DFT results

When ordered Ge₀.₂₅Si₀.₇₅ [No. 160] is calculated with LDA, the lowest zone-center optical phonon frequency (negative if imaginary) is 94.61 cm⁻¹.